Within r2SCAN, bridgmanite (MgSiO3) (Pnma) (external pressure of 2.5 GPa) is found to have an enthalpy relative to the Cm structure of -195.3 meV/atom.